1. BeO in P42/mnm, holes: PBEsol on HSE06 bands+SOC (remark: The power factor isn't converged with the carriers' mesh of wavevectors) all-valley density-of-states mass m_DOS at 300 K 3.6 mₑ, effective DOS N_eff (T = 300 K) 17 ×10¹⁹ per cm³, modelled thermopower at 300 K for a carrier density of 1 × 10¹⁸ cm⁻³ 580 uV/K, calculated maximum power factor S²σ at T = 300 K 45 μW/(cm K²), ε_∞ 2.80, ε_s 6.8
2. hexagonal yttrium sesquioxide in P3̄m1, conduction electrons: PBEsol on HSE06 bands all-valley density-of-states mass m_DOS at 300 K 1.3 mₑ, effective DOS N_eff (T = 300 K) 3.6 ×10¹⁹ per cm³, modelled thermopower at 300 K for a carrier density of 1 × 10¹⁸ cm⁻³ -470 uV/K, calculated maximum power factor S²σ at T = 300 K 4.8 μW/(cm K²), ε_∞ 3.90, ε_s 20.7
3. calcium difluoride in Fm3̄m, conduction electrons: PBEsol on HSE06 bands all-valley density-of-states mass m_DOS at 300 K 0.55 mₑ, effective DOS N_eff (T = 300 K) 1.0 ×10¹⁹ per cm³, modelled thermopower at 300 K for a carrier density of 1 × 10¹⁸ cm⁻³ -360 uV/K, calculated maximum power factor S²σ at T = 300 K 1.5 μW/(cm K²), ε_∞ 2.10, ε_s 8.3
4. zinc-blende CdTe in F-43m, holes: PBEsol on HSE06 bands+SOC all-valley density-of-states mass m_DOS at 300 K 0.79 mₑ, effective DOS N_eff (T = 300 K) 1.8 ×10¹⁹ per cm³, modelled thermopower at 300 K for a carrier density of 1 × 10¹⁸ cm⁻³ 450 uV/K, calculated maximum power factor S²σ at T = 300 K 14 μW/(cm K²), ε_∞ 7.30, ε_s 10.4
5. wurtzite gallium monophosphide, valence-band holes: PBEsol on HSE06 bands+SOC all-valley density-of-states mass m_DOS at 300 K 0.57 mₑ, effective DOS N_eff (T = 300 K) 1.1 ×10¹⁹ per cm³, modelled thermopower at 300 K for a carrier density of 1 × 10¹⁸ cm⁻³ 390 uV/K, calculated maximum power factor S²σ at T = 300 K 15 μW/(cm K²), ε_∞ 9.40, ε_s 11.4
6. zircon-type scandium orthovanadate, valence-band holes: PBEsol on HSE06 bands all-valley density-of-states mass m_DOS at 300 K 4.1 mₑ, effective DOS N_eff (T = 300 K) 21 ×10¹⁹ per cm³, modelled thermopower at 300 K for a carrier density of 1 × 10¹⁸ cm⁻³ 620 uV/K, calculated maximum power factor S²σ at T = 300 K 3.5 μW/(cm K²), ε_∞ 4.30, ε_s 18.5
7. stibnite (diantimony trisulfide), conduction electrons: PBEsol on HSE06 bands+SOC all-valley density-of-states mass m_DOS at 300 K 1.3 mₑ, effective DOS N_eff (T = 300 K) 3.7 ×10¹⁹ per cm³, modelled thermopower at 300 K for a carrier density of 1 × 10¹⁸ cm⁻³ -490 uV/K, calculated maximum power factor S²σ at T = 300 K 5.9 μW/(cm K²), ε_∞ 10.9, ε_s 66.3
8. ordered Cd₀.₁₂₅Zn₀.₈₇₅Se in F4̄3m, conduction electrons: PBEsol on HSE06 bands all-valley density-of-states mass m_DOS at 300 K 0.13 mₑ, effective DOS N_eff (T = 300 K) 0.12 ×10¹⁹ per cm³, modelled thermopower at 300 K for a carrier density of 1 × 10¹⁸ cm⁻³ -210 uV/K, calculated maximum power factor S²σ at T = 300 K 5.3 μW/(cm K²), ε_∞ 6.20, ε_s 9.4
9. GaAlSb2 in P-4m2, holes: PBEsol on HSE06 bands+SOC all-valley density-of-states mass m_DOS at 300 K 0.47 mₑ, effective DOS N_eff (T = 300 K) 0.81 ×10¹⁹ per cm³, modelled thermopower at 300 K for a carrier density of 1 × 10¹⁸ cm⁻³ 370 uV/K, calculated maximum power factor S²σ at T = 300 K 33 μW/(cm K²), ε_∞ 12.1, ε_s 13.4
10. 1T-ZrSe2 in P-3m1, electrons: PBEsol on HSE06 bands (remark: The power factor isn't converged with the carriers' mesh of wavevectors) all-valley density-of-states mass m_DOS at 300 K 1.6 mₑ, effective DOS N_eff (T = 300 K) 5.1 ×10¹⁹ per cm³, modelled thermopower at 300 K for a carrier density of 1 × 10¹⁸ cm⁻³ -510 uV/K, calculated maximum power factor S²σ at T = 300 K 12 μW/(cm K²), ε_∞ 11.8, ε_s 64.4
11. wurtzite GaN in P63mc, electrons: PBEsol on HSE06 bands all-valley density-of-states mass m_DOS at 300 K 0.20 mₑ, effective DOS N_eff (T = 300 K) 0.23 ×10¹⁹ per cm³, modelled thermopower at 300 K for a carrier density of 1 × 10¹⁸ cm⁻³ -260 uV/K, calculated maximum power factor S²σ at T = 300 K 22 μW/(cm K²), ε_∞ 5.20, ε_s 9.8
12. ordered ZnTe₀.₅Se₀.₅ in P4̄m2, valence-band holes: PBEsol on HSE06 bands+SOC all-valley density-of-states mass m_DOS at 300 K 0.38 mₑ, effective DOS N_eff (T = 300 K) 0.58 ×10¹⁹ per cm³, modelled thermopower at 300 K for a carrier density of 1 × 10¹⁸ cm⁻³ 360 uV/K, calculated maximum power factor S²σ at T = 300 K 7.6 μW/(cm K²), ε_∞ 6.90, ε_s 9.7